Formula  Space group  System  Method  Remark  Formation enthalpy [eV]
ordered Ga0.5Al0.5Sb  R3m  neutral interstitial Cu (Cu_{i}), 32-atom supercell, referenced to the pure elements  PET-OMat-S (machine-learned potential)  -  1.09
Ca3SiO5  P63mc  neutral vacancy on the O sublattice (VO) (site 3 of 3), 36-atom supercell, referenced to the pure elements  r2SCAN+D3(BJ)-ATM  -  6.30
Y2ScGaN  P4/mmm  neutral Ga on the N site (GaN), 30-atom supercell, referenced to the pure elements  r2SCAN+D3(BJ)  -  7.33
Bi3SbSe3Te3  Cm  neutral Sb on the Bi site (SbBi) (site 1 of 3), 30-atom supercell, referenced to the pure elements  r2SCAN+rVV10  -  0.34
IrCoNi2Al4  I4mm  neutral vacancy on the Ni sublattice (VNi) (14-fold site), 32-atom supercell, referenced to the pure elements  MACE-MPA-0 (machine-learned potential)  -  1.02
Ga5Al2As7  Imm2  neutral Ga vacancy (site 1 of 3), 28-atom cell, from the pure elements  PBEsol  doubtful  3.27
CaNi3O4  Pm-3n  neutral vacancy on the O sublattice (VO), 32-atom supercell, referenced to the pure elements  PBEsol  -  4.01
Ti3CoS6  R-3  neutral Co-on-S antisite, 30-atom cell, from the pure elements  PBEsol  -  3.78
MnCo5Ni2  P4/mmm  neutral vacancy on the Co sublattice (VCo) (next to 8 Co and 4 Ni), 32-atom supercell, referenced to the pure elements  MACE-MPA-0 (machine-learned potential)  -  1.67
MgHf3N4  Pm-3m  neutral vacancy on the Mg sublattice (VMg), 32-atom supercell, referenced to the pure elements  PBEsol  doubtful  1.84
HfTa2Si2  P4/mbm  neutral vacancy on the Ta sublattice (VTa), 30-atom supercell, referenced to the pure elements  LDA  doubtful: it includes the strain energy of another functional's geometry  3.08
ordered Zr0.75Ti0.25Se0.25Te1.75  P3m1  neutral Ti on the Te site (TiTe) (site 6 of 7), 36-atom supercell, referenced to the pure elements  r2SCAN+D3(BJ)  -  3.77